An O atom (bonded to 2 In and 1 Ga; 3.74 Å from the defect) at interstitial H (charge -1; as a hydroxyl; nearest metals Ga at 2.5 Å, In at 2.6 Å, Zn at 2.8 Å, In at 3.0 Å and In at 3.1 Å) in low-density a-InGaZnO4 model with ρ = 5.24 g·cm⁻³ was studied in DFT-r2SCAN (remark: not checked against measurements; a learned potential made the glass; metals trap two of the electrons, and in HSE06 such forms are almost never as stable as charge +1; without the cell's charged background, about 0.2 eV higher per unit of positive charge; with the core hole its sign may differ), where its ΔEB(O 1s, initial state) with respect to the pristine-film O average equals -0.23 eV and its initial-state O 1s core-level binding energy shift relative to the same atom in the defect-free structure equals 0.09 eV.